DFT results

We ran PBEsol on InF3 in R-3c and found that its static dielectric constant is 6.3.
Measurements on SiC (P63mc) find a static permittivity of 9.8 (6H, 300 K). When 6H-SiC in P6_3mc (relaxed from P63mc) is calculated with r2SCAN, the static dielectric constant is 9.9.
When HfPbK2Se4 in P2/m is calculated with PBEsol (remark: doubtful), the static dielectric constant is 29.7.
When AlInCu2O4 in P2/m is calculated with PBEsol (remark: doubtful), the static dielectric constant is 9.5.
When H-type La2Si2O7 in P-1 (+1.5% axial strain in the [010] direction) is calculated with PBEsol, the static dielectric constant is 15.4.
When unstrained HfSiO4 (amorphous) is measured, the static permittivity is 11. When HfSiO4 in F-43m (uniaxially strained by +2.4% along [110], zero transverse strain) is calculated with PBEsol, the static dielectric constant is 3.9.
When AlGa2PAs2 in Imm2 ((010) biaxial strain, ε = -1%) is calculated with PBEsol (remark: doubtful), the static dielectric constant is 13.3.
When PbK2Cl4 in C2/m is calculated with PBEsol, the static dielectric constant is 10.3.
We ran PBEsol on ZnScInO4 in R3m and found that its static dielectric constant is 13.6.
We ran N12 on KSbF6 in R-3 and found that its static dielectric constant is 7.5.
Experimentally, Si3N4 (P63/m) has a static permittivity of 7.9 (ceramic, hot-pressed, at 10 GHz). We ran PBEsol on beta-Si3N4 in P63/m and found that its static dielectric constant is 8.2.
We ran PBEsol on Li5PS in P4/mmm and found that its static dielectric constant is 14.6.